First-principles data

According to vdW-DF2, BuNH2 adsorbed on bare W(110) (associative (non-dissociative) adsorption at 0.88 nm⁻²) has a minimum N-W distance between adsorbate N and surface W of 2.40 Å.